DFT results

[HSE06 hybrid DFT] niobium(II) oxide (Pm-3m), Si dopant on a Nb site, 1 in 12 (remark: doubtful): substitution energy = 2.79 eV
[PET-MAD-S 1.6 (machine-learned potential)] YPdGa2 (Cmcm): energy of formation = -0.88 eV per atom
[r2SCAN meta-GGA] SrLa3Al8 (P3m1), Zn substituting for Al (site 1 of 4), 1 in 24: density of states within about 0.4 eV of the Fermi level = 0.562 states/eV per atom
[r2SCAN meta-GGA] Co2PdSi2 (P4/mbm), Bi substituting for Si, 1 in 12: substitution energy = 3.90 eV
[HSE06 hybrid DFT] aluminium diboride (11-20) (P6/mmm), 4.5 Å film: computed band gap = 0.00 eV
[HSE06 hybrid DFT] BaMgTe2O7 (Ama2), Sb dopant on a Te site (4-fold site), 1 in 12: computed widest gap near the Fermi level = 1.746 eV, computed gap between filled and empty levels = 1.746 eV, net spin moment of the cell = 1 μB, largest spin moment on one atom = 0.151 μB
[HSE06 hybrid DFT] BaPtBi3 (P1), La substituting for Ba, 1 in 6: density of states within about 0.4 eV of the Fermi level = 0.403 states/eV per atom
[GW (G0W0@PBE)] Ga4AlN3P2 (C2): computed widest gap near the Fermi level = 2.303 eV, computed gap between filled and empty levels = 2.303 eV